Crystal, System, Method, Remark, Total spin magnetisation in charge state 0 [μ_B]
substitutional N on the O site plus added H near the a-SiO2/a-InGaZnO4 heterointerface (interface model 2), 3.5 Å into the amorphous InGaZnO4 from interface 2, HSE06, one site in one model, 0.00